compound	space group	system	functional	remark	result
Al₂ZnGeN₄	I4̄2m	at 300 K	r²SCAN	-	κL along a in a single 100 nm grain 28 W/mK; grain-interior phonon thermal conductivity parallel to b at 100 nm grain size 28 W/mK; lattice thermal conductivity κL of an individual 100 nm crystallite along the c axis 17 W/mK
Mn3TiS6	R3	at 600 K	r²SCAN	-	100 × F_cubic/F_harmonic at classical thermal displacements 30; 100 × τ_4ph⁻¹/τ_total⁻¹ for heat-carrying modes 10; percentage of κ_lat carried by phonon coherences 29
ZnAgF₃	R3̄c	CB electrons	r2SCAN+SOC	-	thermoelectric power (TEP) at 300 K with doping of 1e+18 per cubic centimetre -386 μV/K; thermoelectric power (TEP) at 300 K with doping of 1e+19 per cubic centimetre -196 μV/K; thermoelectric power (TEP) at 300 K with doping of 1e+20 per cubic centimetre -60 μV/K
PtGeTe	P2₁3	at 600 K	r²SCAN	-	100 × F_cubic/F_harmonic at classical thermal displacements 20; 100 × τ_4ph⁻¹/τ_total⁻¹ for heat-carrying modes 5; percentage of κ_lat carried by phonon coherences 1
Cd₄Te₃Se	Pmm2	-	r²SCAN	-	rms displacement of Se along one axis at 0 K 4.7 pm; rms displacement of Se along one axis at 300 K 13.5 pm; rms displacement of Cd along one axis at 0 K 4.9 pm; rms displacement of Cd along one axis at 300 K 16.0 pm; rms displacement of Te along one axis at 0 K 4.3 pm; rms displacement of Te along one axis at 300 K 13.9 pm
moganite (SiO₂)	-	CB electrons	r2SCAN+SOC	-	thermoelectric power (TEP) at 900 K with doping of 1e+18 per cubic centimetre -548 μV/K; thermoelectric power (TEP) at 900 K with doping of 1e+19 per cubic centimetre -351 μV/K; thermoelectric power (TEP) at 900 K with doping of 1e+20 per cubic centimetre -166 μV/K
AgPtF6	P-1	-	r²SCAN	-	mean Ag on-site force constant 158 N/m; mean Pt on-site force constant 842 N/m; mean F on-site force constant 150 N/m
BiInO3	R3c	-	r²SCAN	-	phonon cutoff frequency 619 cm^-1; average phonon wavenumber 279 cm^-1; Debye temperature from the first moment of the phonon density of states 536 K; maximum phonon gap 36 cm^-1; phonon zero-point energy EZP 52.0 meV per atom; constant-volume specific heat (Cv, 298 K) 0.280 J/g·K
CdTbCsSe₃	Cmcm	at 300 K	r2SCAN+rVV10	-	κph 1.3 W/mK; phonon thermal conductivity of the isotopically pure crystal 1.3 W/mK; lattice thermal conductivity at a grain size of 100 nm 1.1 W/mK; phonon thermal diffusivity 1.0 mm²/s; isochoric heat capacity Cv 1.29 MJ/(m³ K); anharmonic phonon linewidth as a percentage of phonon frequency (weighted by heat capacity) 1.9
RhTiAs	Pnma	p-type conduction	r2SCAN+SOC	The undoped crystal's own electrons and holes change the coefficient by 10 μV/K or more up to 10²¹ per cm³ at 300 K, up to 10²¹ at 600 K and up to 10²¹ at 900 K, and the second set's often at heavier doping and lower temperature too. Those values hang on the overlap, and on giving electrons and holes the same relaxation time. r2SCAN can close a real gap. HSE06 gives these bands no gap	thermoelectric power (TEP) at 900 K with doping of 1e+18 per cubic centimetre 14 μV/K; thermoelectric power (TEP) at 900 K with doping of 1e+19 per cubic centimetre 15 μV/K; thermoelectric power (TEP) at 900 K with doping of 1e+20 per cubic centimetre 19 μV/K; thermoelectric power (TEP) at 900 K with doping of 1e+21 per cubic centimetre 51 μV/K
SrInBF₆	P1	-	r²SCAN	signs depend on the cell's orientation	nonlinear optical coefficient d32 0.38 pm/V; nonlinear optical coefficient d12 0.36 pm/V; nonlinear optical coefficient d22 -0.20 pm/V; nonlinear optical coefficient d23 0.07 pm/V
La₅AsTe₄	I4/mmm	-	r²SCAN	-	a-axis resistivity at 300 K 28 μΩ·cm; ρ (I ∥ c) at 300 K 50 μΩ·cm
Ni₂La₂GeAs	P6̄m2	-	r²SCAN	-	ρ(300 K) 46.0 μΩ·cm
LiLaC₂N₄	P2₁/m	-	r²SCAN	-	first-neighbor distance r(C–N) 1.22 Å; first-neighbor distance r(Li–N) 2.06 Å; first-neighbor distance r(La–N) 2.59 Å
CuGaTeS	Cc	electrons	HSE06+SOC	-	thermoelectric power (TEP) at 900 K with doping of 1e+18 per cubic centimetre -441 μV/K; thermoelectric power (TEP) at 900 K with doping of 1e+19 per cubic centimetre -259 μV/K; thermoelectric power (TEP) at 900 K with doping of 1e+20 per cubic centimetre -155 μV/K
CrAuS₂	R3̄m	at 300 K	r²SCAN	-	100 × F_cubic/F_harmonic at classical thermal displacements 17; 100 × τ_4ph⁻¹/τ_total⁻¹ for heat-carrying modes 20; percentage of κ_lat carried by phonon coherences 0.00